Simulation summary

Formula  Symmetry  Case  Method  Remark  Result
monoclinic intermetallic Zr$_{4}$Ir$_{4}$Fe$_{3}$Co  P2/m, monoclinic  -  MACE-MPA-0 (machine-learned potential)  -  bulk modulus K 188 GPa
tetragonal barium strontium tungsten oxide (BaSrW$_{2}$O$_{8}$)  I$\bar{4}$m2, tetragonal  (100) facet, 3.9 Å thick film  SevenNet-l3i5 (machine-learned potential)  -  surface energy γ 0.31 J/m2
monoclinic intermetallic Mg$_{2}$ZrRh  C2/m, monoclinic  -  DFT-r2SCAN  -  density of electronic states g(E) within roughly 0.4 eV on either side of the Fermi level 0.520 states/eV per atom
Ti3Sb  I4/mcm  (101) surface, 4.6 Å film  HISS  doubtful: it includes the strain energy of another functional's geometry  surface energy γ 1.51 J/m2
chalcopyrite zinc germanium phosphide  I$\bar{4}$2d, tetragonal  rhenium-on-germanium substitution (Re$_\text{Ge}$), 1 of 8 replaced  MACE-MPA-0 (machine-learned potential)  -  substitutional energy 0.97 eV
Ir3Zn  P-6m2  -  MACE-MPA-0 (machine-learned potential)  -  E$_{f}$ -0.03 eV atom⁻¹
orthorhombic Pd$_{2}$Ni$_{3}$GeSi$_{3}$ (010) surface  Amm2, orthorhombic  10.7 Å thick film  DFT-r2SCAN  -  computed E$_{gap}$ 0.00 eV
UNi2As2  Cmme  Zn substituting for Ni (5-fold site), 1 in 12  DFT (LDA)  -  density of electronic states g(E) within roughly 0.4 eV on either side of the Fermi level 1.586 states/eV per atom; spin polarisation of the electronic states near the Fermi level 69.14 %; total magnetic moment per cell 12.87 μB; maximum atom-resolved spin moment 2.012 μB
IrRh  Pmmn  (110) surface, 11.0 Å film  DFT-PBEsol  -  surface energy γ 2.59 J/m2
PdAgF4  P21/c  (001) surface, 11.2 Å film  WC  -  electron affinity χ 6.42 eV
CdCl2-type cobalt chloride  -  two-dimensional crystal, 1 ML  DFT-HSE06  -  maximum atom-resolved spin moment 2.677 μB
hexagonal scandium germanide (Sc$_{5}$Ge$_{3}$)  P6$_{3}$/mcm, hexagonal  sodium-on-germanium substitution (Na$_\text{Ge}$), 1 of 12 replaced  r2SCAN+D3(BJ)  -  substitutional energy 4.75 eV
orthorhombic TiSi (titanium monosilicide)  Cmcm, orthorhombic  (010) facet, 9.3 Å thick film  vdW-DF2  -  workfunction 3.89 eV
Zn5Se4Te  Imm2  neutral Li interstitial, 30-atom cell, from the pure elements  DFT-HSE06  doubtful: it includes the strain energy of another functional's geometry  E$_{f}$ 1.04 eV
rhombohedral magnesium palladium fluoride (MgPdF$_{6}$)  R$\bar{3}$, rhombohedral  calcium-on-magnesium substitution (Ca$_\text{Mg}$), 1 of 4 replaced  r2SCANh  -  computed largest gap near E$_{F}$ 3.407 eV; computed energy separation between the highest filled and lowest empty states 3.407 eV
hexagonal Zr$_{5}$BSn$_{3}$  P6$_{3}$/mcm, hexagonal  -  HSEsol  -  density of electronic states g(E) within roughly 0.4 eV on either side of the Fermi level 0.505 states/eV per atom
rhombohedral Hf$_{3}$S$_{2}$SeTe$_{3}$  R3, rhombohedral  two-dimensional crystal, 4-layer-thick film  HSE06+D3(BJ)  doubtful: this k-mesh is coarse for a metal  ionization potential (IP) 4.98 eV
monoclinic intermetallic MnCo$_{4}$Pd  P2/m, monoclinic  -  DFT-HSE06  -  computed E$_{gap}$ 0.00 eV
Ni3Sn2Sb  Cmcm  (110) surface, 5.9 Å film  BEEF-vdW  doubtful: it includes the strain energy of another functional's geometry  surface energy γ 1.12 J/m2
tetragonal intermetallic Ru$_{2}$PtAl$_{3}$ (101) surface  P4/mmm, tetragonal  11.4 Å thick film  DFT-HSE06  -  computed E$_{gap}$ 0.00 eV
tetragonal molybdenum gallium oxide (MoGaO$_{4}$)  I4$_{1}$md, tetragonal  -  PBEsol+DMFT  -  highest long-lived on-site d-electron moment in the paramagnetic (PM) phase 0.880 μB; largest unscreened (instantaneous) d-shell local moment 1.657 μB
Sr2Ni9Ga  Cmmm  Sn substituting for Ga, 1 in 4  vdW-DF2  doubtful: it includes the strain energy of another functional's geometry  substitutional energy 0.53 eV
tetragonal LaBiO$_{2}$Te (100) surface  I4mm, tetragonal  8.1 Å thick film  r2SCAN+D4  -  surface energy γ 0.89 J/m2
tetragonal cadmium mercury telluride (CdHg$_{2}$Te$_{3}$)  I$\bar{4}$m2, tetragonal  -  r2SCAN+D4+SOC  doubtful: it includes the strain energy of another functional's geometry  E$_{f}$ -0.31 eV atom⁻¹